Computed values

r2SCAN+rVV10 predicts that a surface Cu atom (bonded to O, and to 2 C of the adsorbate; 0.4 Å below the adsorbate-free surface's top heavy atom) beside intact adsorbed Ru(EtCp)2 on bare Cu₂O (111) substrate (coverage 0.81 × 10¹⁴ cm⁻²) (remark: another termination may be more stable; the surface is metastable, as it has a lower form) has a bond length Cu-O of 1.88 Å, a shortest bond length Cu-C (to the adsorbate) of 2.11 Å and a longest bond length Cu-C (to the adsorbate) of 2.12 Å.